Computed values

## amorphous SiO2 with 4.1 OH per nm², reaction O-H* + AlMe2(OiPr) → O-AlMe2* + iPrOH (AlMe2(OiPr) = isopropoxodimethylaluminium), 1.45 nm² cell, gas at 10 Pa
transition-state theory on rev-vdW-DF2//r²SCAN+rVV10 results
remark: this method missed its lab check on sticking probabilities; an upper limit; no saddle was found; one patch of a glass that a learned potential made; the slab has a lower form
log10 of the net rate per site in s⁻¹ at 150 °C, ignoring competing reactions: 4.4
log10 of the net rate per site in s⁻¹ at 250 °C, ignoring competing reactions: 4.3
log10 of the net rate per site in s⁻¹ at 350 °C, ignoring competing reactions: 4.3
log10 of the net rate per site in s⁻¹ at 450 °C, ignoring competing reactions: 4.3